DFT results

Formula	Space group	Theory	Remark	Mixing enthalpy with respect to P4/nmm VCuAs and P4/nmm VReAs [meV atom⁻¹]
V$_{4}$ReCu$_{3}$As$_{4}$	I4mm, No. 107	r2SCAN meta-GGA	doubtful: the cell and its end members may not have kept one structure	-25.42